Calculated properties

When a freestanding (001)-oriented tetragonal Hf0.5Zr0.5O2 (P42/nmc) thin film with a thickness of 2 cation layers (2 H2O adsorbed on each side of the slab per 26 Å² cell, Hf and Zr on alternating planes, indexed to a 3.6 × 3.6 × 5.2 Å bulk cell) is calculated with r²SCAN+rVV10 (remark: not checked against measurements; the film left that phase as it relaxed, and what it became depends on the search), the deviation of the cation interplanar spacing d_1,2 from its bulk value (planes indexed from the surface, averaged over the two film surfaces) is -2.0 %.